According to DFT (r2SCAN), CaY2Pt3 (space group P4/mmm) has a ⟨V_Bader⟩(Ca) of 13.2 Å³, a ⟨V_Bader⟩(Y) of 14.1 Å³ and a ⟨V_Bader⟩(Pt) of 28.6 Å³.

At the DFT (r2SCAN) level, NiPt₆Cu₂ (space group Fmmm) shows a ⟨V_Bader⟩(Ni) of 9.9 Å³, a ⟨V_Bader⟩(Pt) of 16.1 Å³ and a ⟨V_Bader⟩(Cu) of 9.9 Å³.